Computed values

clean iridium (111) surface, MoF6 adsorbed, 10 Pa gas pressure, 1.02 nm² cell; transition-state theory on r2SCAN+rVV10 (remark: the adsorbed molecule has a nearly broken bond); lg θ$_{eq}$ for molecular adsorption at 250 °C, with no reactions considered: -4.1
amorphous Al$_{2}$O$_{3}$ film surface with an areal OH density of 7.2/nm², reaction C7H5O2* + H* → PhCOOH at a full inhibitor layer of benzoic acid (bound by PhCOOH + OH* → C7H5O2* + H2O; 4.5 per nm²), 1.11 nm² supercell; r2SCAN+rVV10 (remark: one patch of a glass that a learned potential made; the saddle may be that of another motion; the slab has a lower form); d$_{TS}$(H–O) of the bond formed in the reaction: 0.97 angstrom; d$_{TS}$(O–H) of the bond cleaved in the reaction: 2.82 angstrom; d$_{TS}$(O–Al) of the bond cleaved in the reaction: 2.05 angstrom; lower bound on the saddle-point imaginary frequency: 588 cm-1; ZPE correction to the barrier: -0.04 eV
Cu2O(100) with 5.6 bridging OH per nm² (a model of copper's native oxide), carrying the product of O-H* + Ru(EtCp)(dmpd) → O-Ru(EtCp)* + Hdmpd, reaction Ru(EtCp)* + H2 → RuH(EtCp)* + H* (with that H on an atom that held the fragment), 10 Pa gas pressure, 1.43 nm² cell; transition-state theory on r2SCAN+rVV10 (remark: not checked against measurements; the precursor's own reaction is doubtful; the product can fall back, so it assumes a further step that takes 1 s); common logarithm of the net per-site reaction rate in s⁻¹ at 150 °C, competition from other reactions ignored: -9.8; common logarithm of the net per-site reaction rate in s⁻¹ at 250 °C, competition from other reactions ignored: -9.9; common logarithm of the net per-site reaction rate in s⁻¹ at 350 °C, competition from other reactions ignored: -9.9; common logarithm of the net per-site reaction rate in s⁻¹ at 450 °C, competition from other reactions ignored: -10.0
bare NiSi(010), in the setting Pnma, whose b is the shortest axis, reaction MoO2Cl2 → MoOCl2* + O* at a full inhibitor layer of aniline (bound by aniline → C6H6N* + H*; 2.7 per nm²), less one molecule per cell,, 1.13 nm² cell; r2SCAN+rVV10 (remark: not checked against measurements; the slab has a lower form); saddle-point energy relative to the isolated reactants: -2.10 eV; E$_{a}$ from the adsorbed state: 0.86 eV; inhibitor-induced shift in transition-state energy (inhibited minus uninhibited surface, each at its best site): 0.36 eV; ΔE, separated reactants → adsorbed products: -2.45 eV
a-HfO$_{2}$ with 6.7 F/nm², MoCl5 adsorbed on a full inhibitor layer of (dimethylamino)trimethylsilane (bound by SiMe3(NMe2) + F* → C2H6N* + SiC3H9F; 2.5 per nm²), less one molecule per cell,, 1.19 nm² supercell; r2SCAN+rVV10 (remark: not checked against measurements; one patch of a glass that a learned potential made; the slab has a lower form); E$_{ads}$ of the molecule (negative = bound): -1.75 eV
clean ruthenium (0001) surface, bis(ethylcyclopentadienyl)ruthenium adsorbed on a full inhibitor layer of (tert-butyl)(dimethylamino)dimethylsilane (bound by SiMe2(tBu)(NMe2) → SiC8H20N* + ½ H2; 1.9 per nm²), 1.57 nm² supercell; transition-state theory on optB88-vdW//r2SCAN+rVV10 (remark: not checked against measurements; with estimated vibrations); Arrhenius E$_{des}$ for intact molecular desorption at 250 °C: 0.94 eV; log10 of the first-order rate constant for molecular desorption in s⁻¹ at 150 °C: 7.0; log10 of the first-order rate constant for molecular desorption in s⁻¹ at 250 °C: 9.2; log10 of the first-order rate constant for molecular desorption in s⁻¹ at 350 °C: 10.6
bare Cu(111), bis(ethylcyclopentadienyl)ruthenium adsorbed on a full inhibitor layer of butanoic acid (bound by nPrCOOH → C4H7O2* + ½ H2; 6.1 per nm²), less one molecule per cell,, 1.48 nm² cell, gas at 10 Pa; transition-state theory on rev-vdW-DF2//r2SCAN+rVV10 (remark: not checked against measurements; the inhibitors move aside, over an unknown barrier; with estimated vibrations); lg θ$_{eq}$ for molecular adsorption at 250 °C, with no reactions considered: -10.7
methylated amorphous SiO2 (a model of SiOCH), with 2.8 Si-CH3 and 1.4 OH per nm², reaction O-H* + Ru(EtCp)2 → O-Ru(EtCp)* + EtCpH (Ru(EtCp)2 = bis(ethylcyclopentadienyl)ruthenium) at a full inhibitor layer of (3-aminopropyl)triethoxysilane (bound by APTES + H* → SiC7H18NO2* + C2H6O; 0.7 per nm²), 1.45 nm² cell; r2SCAN+rVV10 (remark: not checked against measurements; one patch of a glass that a learned potential made; the slab may have a lower form); saddle-point energy relative to the isolated reactants: 1.95 eV; E$_{a}$ from the adsorbed state: 2.76 eV; inhibitor-induced shift in transition-state energy (inhibited minus uninhibited surface, each at its best site): 0.77 eV; ΔE, separated reactants → adsorbed products: 1.18 eV; net reaction energy with reactants and products at infinite separation: 2.65 eV
clean tungsten (110) surface, reaction Mo(MeCp)(CO)2(NO) → Mo(MeCp)(CO)(NO)* + CO* (Mo(MeCp)(CO)2(NO) = dicarbonyl(methylcyclopentadienyl)(nitrosyl)molybdenum) at a full inhibitor layer of butanethiol (bound by BuSH → C4H9S* + ½ H2; 6.1 per nm²), 10 Pa gas pressure, 1.48 nm² cell; transition-state theory on r2SCAN+rVV10 (remark: not checked against measurements; from a constrained structure, not a true saddle; the final products' energy is unknown; the inhibitors move aside, over an unknown barrier; the top may be a constrained point on the way into the layer; with estimated vibrations); common logarithm of the net per-site reaction rate in s⁻¹ at 150 °C, competition from other reactions ignored: -60.1; common logarithm of the net per-site reaction rate in s⁻¹ at 250 °C, competition from other reactions ignored: -49.5; common logarithm of the net per-site reaction rate in s⁻¹ at 350 °C, competition from other reactions ignored: -42.3
Si$_{0.5}$Ge$_{0.5}$(100)-(2×1):H (1 H per dimer atom), reaction Si-H* + GeCl4 → Si-Cl* + GeHCl3, 10 Pa gas pressure, 1.22 nm² cell; transition-state theory on r2SCAN+rVV10 (remark: this method missed its lab check on sticking probabilities; one random arrangement of the alloy; with estimated vibrations); log₁₀ of the Arrhenius prefactor for the surface reaction starting from the adsorbed state, in s⁻¹, at 250 °C: 12.5; log k (base 10, k in s⁻¹) for the surface reaction from the adsorbed state at 250 °C: 0.0
a-MoO$_{3}$ with 4.1 OH/nm² (Mo native oxide model), reaction C4H12NOSi* + H* → C4H13NOSi at a full inhibitor layer of bis(dimethylamino)dimethylsilane (bound by SiMe2(NMe2)2 + H* → SiC4H12N* + C2H7N; 2.0 per nm²), 1.46 nm² supercell; transition-state theory on r2SCAN+rVV10 (remark: this method missed its lab check on layers' densities and losses; one patch of a glass that a learned potential made); Arrhenius activation energy E$_{a}$,f of the forward step, T = 250 °C: 1.56 eV; log10 of the forward Arrhenius prefactor in s⁻¹ at 250 °C: 13.3; log10 of the forward reaction rate constant in s⁻¹, T = 250 °C: -1.7
Si(110) covered by a monolayer of hydrogen (one atom bound to each uppermost Si), reaction Ru(tmm)(CO)3 → Ru(tmm)(CO)2* + CO (Ru(tmm)(CO)3 = tricarbonyl(trimethylenemethane)ruthenium), 10 Pa gas pressure, 1.25 nm² cell; transition-state theory on optB88-vdW//r2SCAN+rVV10 (remark: r2SCAN+rVV10 missed its lab check on sticking probabilities); activation energy of the reaction from the adsorbed state, from the local Arrhenius slope at 250 °C: 1.67 eV; log k (base 10, k in s⁻¹) for the surface reaction from the adsorbed state at 250 °C: -3.0; log10 of the backward rate constant (s⁻¹) at 250 °C: 4.1; log10 of the reaction probability at 250 °C: -16.0
bare β-Mo2N(001), reaction SiMe3(NMe2) → SiMe3* + NMe2* (SiMe3(NMe2) = (dimethylamino)trimethylsilane), 1.44 nm² cell; r2SCAN+rVV10 (remark: r2SCAN+rVV10's magnetism here may be an artefact; the slab has a lower form); transition-state Bader charge of the reacting Mo atom: 1.01 e; transition-state Bader charge of the reacting Si atom: 2.43 e; transition-state Bader charge of the reacting N atom: -1.36 e
TiN (100), bare, reaction Mn(iPr-amd)2 → Mn(iPr-amd)* + iPr-amd* (Mn(iPr-amd)2 = bis(N,N'-diisopropylacetamidinato)manganese), 10 Pa gas pressure, 1.78 nm² cell; transition-state theory on optB88-vdW//r2SCAN+rVV10 (remark: r2SCAN+rVV10 missed its lab check on sticking probabilities; from a constrained structure, not a true saddle; with estimated vibrations); activation energy of the reaction from the adsorbed state, from the local Arrhenius slope at 250 °C: 0.94 eV; log k (base 10, k in s⁻¹) for the surface reaction from the adsorbed state at 250 °C: 5.8; log10 of the backward rate constant (s⁻¹) at 250 °C: 0.3; base-10 logarithm of the per-site forward rate in s⁻¹ at 250 °C, assuming no reverse reaction: 4.1
adsorbate-free (111) surface of CoSi$_{2}$ whose outermost trilayer is Si-Co-Si, reaction [C4H9S]* + HfCl4 → Cl* + [C4H9S]HfCl3 at a full inhibitor layer of butanethiol (bound by BuSH → C4H9S* + H*; 3.6 per nm²), less one molecule per cell,, 10 Pa gas pressure, 1.10 nm² cell; transition-state theory on rev-vdW-DF2//r2SCAN+rVV10 (remark: not checked against measurements; with estimated vibrations); common logarithm of the net per-site reaction rate in s⁻¹ at 150 °C, competition from other reactions ignored: -7.0; common logarithm of the net per-site reaction rate in s⁻¹ at 250 °C, competition from other reactions ignored: -4.5; common logarithm of the net per-site reaction rate in s⁻¹ at 350 °C, competition from other reactions ignored: -2.9
amorphous InGaZnO4 with 6.9 OH per nm², reaction O-H* + MoOCl4 → O-MoOCl3* + HCl, 1.16 nm² cell, gas at 10 Pa; transition-state theory on ωB97M-V//r2SCAN+rVV10 (remark: r2SCAN+rVV10 missed its lab check on sticking probabilities; a higher saddle may lie on the way; an unconfirmed saddle; from a constrained structure, not a true saddle; includes a rearrangement of the surface; one patch of a glass that a learned potential made; the adsorbed molecule has a nearly broken bond; the slab has a lower form; with estimated vibrations); activation energy of the reaction from the adsorbed state, from the local Arrhenius slope at 250 °C: 1.79 eV; log k (base 10, k in s⁻¹) for the surface reaction from the adsorbed state at 250 °C: -3.7